Simulation summary

- intermediate formed when GeH4 oxidatively adds to Mo(CO)5 in the gas phase to afford MoH(GeH3)(CO)5, in the singlet state, with the new bonds and those yet to be cleaved: ωB97M-V//ωB97X-D3(BJ) (remark: not checked against measurements) enthalpy at 298 K relative to the separated reactants -80.2 kJ/mol
- α-cristobalite SiO2(101) with a single-silanol density of 4.9 nm⁻², reaction O-H* + SiMe(OMe)3 + MeNH2 → O-SiMe(OMe)2* + MeOH + MeNH2 (first ligand exchange), periodic cell with a 1.63 nm² cross section: HSE06-D3(BJ)//r2SCAN+rVV10 with a ωB97M-V cluster correction (remark: r2SCAN+rVV10 missed its lab check on barriers) activation barrier (from the adsorbed state) 0.76 eV, transition-state energy (relative to the separated reactants) -1.15 eV, reverse barrier (from the adsorbed products) 0.60 eV, overall barrier (largest rise from any state to a later one, desorption included) 1.25 eV